Calculated properties

crystal & space group & method & K$_{0}$ [GPa] \\
\hline
trigonal InAl$_{2}$F$_{9}$ (indium aluminum fluoride) & P321 & DFT-r2SCAN & 27 \\
monoclinic ZnGa$_{5}$P$_{6}$ (zinc gallium phosphide) & Cm & DFT-PBEsol & 83 \\
tetragonal WMoN (tungsten molybdenum nitride) & P$\bar{4}$2$_{1}$m & DFT-PBEsol & 344 \\
monoclinic ZrMo$_{2}$N$_{4}$ (zirconium molybdenum nitride) & Cc & DFT-r2SCAN & 259 \\